* reaction Ru(CH2CHCHCH2)(PhEt)* → Ru(PhEt)* + CH2CHCHCH2* on Ru(0001) precovered with 0.6 PhEt per nm², 1.59 nm² cell, PhEt: ethylbenzene: harmonic transition-state theory on r2SCAN+rVV10//rev-vdW-DF2 (remark: the same calculation in rev-vdW-DF2 missed its lab check on clean surfaces' barriers; DFT didn't follow the whole path; may be too fast, as any rise to the separated fragments isn't counted) 200 °C forward rate constant, log10(k/s⁻¹) 8.9, 300 °C forward rate constant, log10(k/s⁻¹) 9.8, 400 °C forward rate constant, log10(k/s⁻¹) 10.4, log₁₀ of the reaction probability per gas-surface collision at 300 °C, without blocking by the layer 0.0
* reaction Mo((CH3)3CN)2(N(CH3)2)2* → Mo(CH3C(CH2)(CH3)N)((CH3)3CN)(N(CH3)2)2* + H* on Mo(111): harmonic transition-state theory on rev-vdW-DF2 (remark: this method missed its lab check on barriers) 200 °C forward rate constant, log10(k/s⁻¹) 8.7, 300 °C forward rate constant, log10(k/s⁻¹) 9.5, 400 °C forward rate constant, log10(k/s⁻¹) 10.0, log10 of the reverse rate coefficient in s⁻¹ per surface site at 300 °C, for unit coverages of the reacting species 5.6, reactive sticking coefficient at 300 °C (log10) 0.0